Computed values

Task: estimate the r²SCAN+rVV10 result for K₃Ni₂P₂ [C2/m] (element: Na).
Answer: calculated energy gap E_g of the sodium-filled host 0.00 eV